We ran HSE06 on ZrRuRhGa (space group F-43m, no. 216) (remark: without LO-TO splitting) and found that its highest optical phonon frequency at Γ is 225 cm^-1.

When MgZnPbSnS4 (space group P2/m, no. 10) (+1.2% uniaxial deformation along [010]) is calculated with PBEsol (remark: without LO-TO splitting), the highest optical phonon frequency at Γ is 259 cm^-1.

When ZrTa2C (space group Cmmm, no. 65) ((001) biaxial strain, ε = +1%) is calculated with r2SCAN (remark: without LO-TO splitting), the highest optical phonon frequency at Γ is 734 cm^-1.

When AcScTeO6 (space group P312, no. 149) is calculated with r²SCAN+D3(BJ) (remark: without LO-TO splitting), the highest optical phonon frequency at Γ is 704 cm^-1.